{"compound": "Cu3OCl2", "space_group": "Imm2", "method": "r²SCAN", "cell volume per atom [A^3/atom]": 16.3}
{"compound": "Ni2ErB2", "space_group": "No. 15", "system": "hydrogen interstitial (H_i)", "method": "r²SCAN", "remark": "4f moments left out", "H–host binding energy for a single guest atom [eV]": -0.26, "partial atomic volume of a single added H atom [Å³]": 2.0, "Δμ_tot of the cell upon incorporation of a single H atom [μB]": 0.00}
{"compound": "Bi6O8S", "space_group": "No. 148", "method": "a fit to the RPA's screening (on r2SCAN's bands)", "inverse screening radius [Å⁻¹]": 1.25}
{"compound": "Bi2RhIrSe2", "space_group": "P21", "method": "r2SCAN+rVV10", "B_0 [GPa]": 125}